Q: What does r2SCAN+rVV10 give for tetragonal Cr2B?
A: The electronic density of states near the Fermi level (within about 0.4 eV) is 0.743 states/eV per atom.

Q: What does HSE06 give for Ag2SnP2 (No. 164)?
A: The electronic density of states near the Fermi level (within about 0.4 eV) is 0.287 states/eV per atom.

Q: What does optB86b-vdW give for HfNb2 (No. 63)?
A: The electronic density of states near the Fermi level (within about 0.4 eV) is 1.344 states/eV per atom.

Task: estimate the LDA result for AgF2 (No. 71).
Answer: electronic density of states near the Fermi level (within about 0.4 eV) 0.842 states/eV per atom

Task: estimate the PBEsol result for Cu2SnSTe2 (No. 44).
Answer: electronic density of states near the Fermi level (within about 0.4 eV) 0.267 states/eV per atom

Task: estimate the LAK result for XA-type Fe2CoSi.
Answer: electronic density of states near the Fermi level (within about 0.4 eV) 0.575 states/eV per atom, spin polarisation of the electronic states near the Fermi level -34.23 % and largest atomic spin magnetic moment 2.841 Bohr magnetons

Task: estimate the r2SCAN result for YSiGe (No. 13) (superlattice with 2/2 periodicity).
Answer: electronic density of states near the Fermi level (within about 0.4 eV) 0.344 states/eV per atom

Q: What does r2SCAN give for HfRuGe (No. 187)?
A: The electronic density of states near the Fermi level (within about 0.4 eV) is 0.599 states/eV per atom.